First-principles data

BaSr2Mg2As4 (C2/m)
functional: PBEsol+D3(BJ)
remark: doubtful: it includes the strain energy of another functional's geometry
E_mix (ref. Ba3Mg2As4 and Sr3Mg2As4, both C2/m): 20.59 meV/atom